Simulation summary

In-Ga-Zn oxide (amorphous, 1:2:1 metal atomic ratio), Ga atom (with a share of the trapped electrons; neighbours O at 1.92, 1.92 and 1.99 Å; nearest metal In at 2.72 Å; 2.61 Å from the defect) at interstitial H (charge -1; as a hydroxyl; nearest metals Ga at 2.3 Å, Ga at 2.4 Å, In at 2.5 Å, Ga at 2.6 Å and In at 2.9 Å); r2SCAN ΔSCF (remark: not checked against measurements; a learned potential made the glass; metals trap two of the electrons, and in HSE06 such forms are almost never as stable as charge +1; includes a lasting rearrangement of the glass; without the cell's charged background, about 0.2 eV higher per unit of positive charge); Ga 2p binding energy relative to the average for gallium in the defect-free film -0.03 eV
amorphous SiO₂ on an amorphous InGaZnO₄ substrate, Ga atom (bonded to 3 O at 1.80 to 1.83 Å and 1 F at 1.91 Å; bonded to the added F; 5.8 Å into the amorphous InGaZnO4 from the interface) at an O vacancy with added F (charge +1; 6.4 Å into the amorphous InGaZnO4 from the interface) in a stack; HSE06 ΔSCF (remark: atoms' shifts narrowly missed their lab check; one small model of the interface); Ga 2p XPS peak shift toward higher binding energy from the average position inside the amorphous InGaZnO₄ before the defect is introduced 0.64 eV
In-Ga-Zn oxide (amorphous, 3:1:1 metal atomic ratio), Ga atom (neighbours O at 1.91, 1.96, 1.97, 1.98 and 2.18 Å; H at 1.76 Å; nearest metal Zn at 2.91 Å; 1.76 Å from the defect) at interstitial H (charge -1; as H on metal; nearest metals Ga at 1.8 Å, In at 1.9 Å, Zn at 3.0 Å, In at 3.4 Å and In at 3.4 Å); r2SCAN ΔSCF (remark: not checked against measurements; a learned potential made the glass; usually not the lowest form at this charge; without the cell's charged background, about 0.2 eV higher per unit of positive charge); Ga 2p binding energy relative to the average for gallium in the defect-free film -0.22 eV
amorphous In-Ga oxide (In:Ga = 1:2), Ga atom (with a share of the trapped electrons; neighbours O at 1.86, 1.93 and 2.12 Å; nearest metal In at 2.74 Å; 1.73 Å from the defect) at an O vacancy holding one H (charge -1; as H on metal; the missing O was bonded to 1 In and 2 Ga; nearest metals Ga at 1.7 Å, Ga at 1.9 Å, In at 2.2 Å, In at 3.2 Å and Ga at 3.5 Å); LAK ΔSCF on r2SCAN geometries (remark: not checked against measurements; a learned potential made the glass; the structure isn't a minimum in HSE06; metals trap two of the electrons, and in HSE06 such forms are almost never as stable as charge +1; without the cell's charged background, about 0.2 eV higher per unit of positive charge); Ga 2p binding energy relative to the average for gallium in the defect-free film -0.27 eV
amorphous Al₂O₃ on an amorphous In₃GaZn₂O₈ substrate, Ga atom (bonded to 4 O at 1.85 to 1.92 Å; 2.8 Å from the defect's centre; 1.2 Å into the amorphous In3GaZn2O8 from the interface) at an O vacancy with added H (charge +1; 0.8 Å into the amorphous In3GaZn2O8 from the interface) in a stack; r2SCAN ΔSCF on HSE06 geometries (remark: atoms' shifts narrowly missed their lab check; one small model of the interface); defect-induced shift in the Ga 2p binding energy of the same atom 0.43 eV
amorphous Ga-Zn-O with Ga:Zn = 2:1, Ga atom (with a share of the trapped electrons; neighbours O at 1.91, 1.95 and 2.05 Å; nearest metal Zn at 2.39 Å; 2.9 Å from the defect) at interstitial H (charge -1; as a hydroxyl; nearest metals Ga at 2.4 Å, Ga at 2.6 Å, Ga at 2.9 Å, Zn at 3.0 Å and Ga at 3.1 Å); LAK ΔSCF on r2SCAN geometries (remark: not checked against measurements; a learned potential made the glass; metals trap two of the electrons; without the cell's charged background, about 0.2 eV higher per unit of positive charge); Ga 2p binding energy relative to the average for gallium in the defect-free film -0.53 eV
In-Ga-Zn oxide (amorphous, 1:3:6 metal atomic ratio), Ga atom (with a share of the trapped electrons; neighbours O at 1.89, 1.90 and 2.04 Å; nearest metal Zn at 2.61 Å; 1.52 Å from the defect) at an O vacancy (charge 0; the missing O was bonded to 2 Ga and 2 Zn; nearest metals Ga at 1.5 Å, Zn at 1.6 Å, Zn at 2.3 Å, Ga at 2.7 Å and Ga at 3.5 Å); LAK ΔSCF on r2SCAN geometries (remark: not checked against measurements; a learned potential made the glass); Ga 2p binding energy relative to the average for gallium in the defect-free film -0.12 eV
zinc blende gallium(III) arsenide in F4̄3m, vacant arsenic site neighboring tin substituting for gallium, charge +2, atom: Ga with 3 As at 2.40 Å, 2.9 Å from the defect; HSE06 ΔSCF on r2SCAN geometries (remark: such values missed their lab check, which had only other elements; one k-point can split like atoms by about 0.3 eV); ΔBE(Ga 2p) vs. defect-free bulk 0.98 eV
amorphous In-Ga-O with In:Ga = 1:5, Ga atom (neighbours O at 1.89, 1.90, 1.94, 2.03, 2.14 and 2.35 Å; nearest metal Ga at 2.84 Å; 2.49 Å from the defect) at interstitial H (charge +1; as a hydroxyl; nearest metals Ga at 2.3 Å, Ga at 2.5 Å, Ga at 2.5 Å, Ga at 2.7 Å and Ga at 3.2 Å); LAK ΔSCF on r2SCAN geometries (remark: not checked against measurements; a learned potential made the glass; without the cell's charged background, about 0.2 eV higher per unit of positive charge); Ga 2p binding energy relative to the average for gallium in the defect-free film 0.32 eV
amorphous In-Ga-O with In:Ga = 2:1, metal with a share of the trapped electrons at interstitial H (charge -1; with two electrons trapped on metals); LAK ΔSCF on r2SCAN geometries (remark: not checked against measurements; a learned potential made the glass; without the cell's charged background, about 0.2 eV higher per unit of positive charge; most sites may ionize in a larger cell; some sites aren't minima in HSE06; most sites include a lasting rearrangement of the glass; most sites are probably less stable than at charge +1); Ga 2p BE shift vs. the defect-free film's Ga mean (average of 10 Ga sites) -0.56 eV; minimum Ga 2p core-level shift (CLS) across 10 Ga sites, referenced to the mean Ga binding energy in the defect-free film -0.93 eV; XPS binding-energy shift of Ga 2p from the gallium average in the defect-free film (highest value among 10 sites where the probed atom is Ga) -0.24 eV
In-Ga-Zn oxide (amorphous, 1:4:1 metal atomic ratio), Ga atom (neighbours O at 1.83, 1.90, 1.94, 1.99 and 2.05 Å; nearest metal Ga at 2.89 Å; 2.41 Å from the defect) at interstitial H (charge +1; as a hydroxyl; nearest metals Ga at 2.4 Å, Ga at 2.4 Å, Ga at 2.8 Å, Zn at 3.0 Å and Ga at 3.1 Å); r2SCAN ΔSCF (remark: not checked against measurements; a learned potential made the glass; without the cell's charged background, about 0.2 eV higher per unit of positive charge); Ga 2p binding energy relative to the average for gallium in the defect-free film 0.18 eV
Al₂O₃ on (0001)-oriented GaN, Ga atom (bonded to 3 N at 1.86 to 1.88 Å; 2.0 Å from the defect's centre; 4.1 Å into the GaN from the interface at the Ga face (0001) of GaN) at interstitial H (charge +1; 2.2 Å into the GaN from the interface at the Ga face (0001) of GaN) in a stack; HSE06 ΔSCF (remark: atoms' shifts narrowly missed their lab check; one small model of the interface; the glass has partly ordered); Ga 2p core-level shift (CLS) from the mean binding energy inside the GaN in the absence of the defect 1.24 eV